Formula; Symmetry; Functional; Result
ScGaGe2; I4/mmm; r2SCAN meta-GGA; "bare Drude plasma energy 6.27 eV; unscreened plasma energy (minimum over polarisation directions) 5.30 eV; lowest plasmon energy ħω_pl 15.53 eV; localised surface plasmon Q factor (−ε1/ε2) for 633 nm light 0.29; solar energy absorption of an opaque layer 28 %; VLT (10 nm film) 9 %"
Zn14GaAl; P4/mmm, #123; r2SCAN meta-GGA; mean imaginary part of the interband dielectric function from 800 to 2500 nm 28
La2YSnO; P4/mmm, #123; r2SCAN meta-GGA; "intraband plasma frequency 3.92 eV; square root of the mean-square Fermi velocity 4.45 ×10⁵ m/s; ρ·λ 14.9 ×10⁻¹⁶ Ω m²; min. plasma freq. 3.76 eV; largest principal value of ωp 4.21 eV; ρ × λ (best axis) 12.7 ×10⁻¹⁶ Ω m²"
FeCo14Ge; P4/mmm; r2SCAN meta-GGA; "mean net atomic charge of Fe from Bader analysis 0.29 e; mean net atomic charge of Co from Bader analysis -0.01 e; mean net atomic charge of Ge from Bader analysis -0.09 e"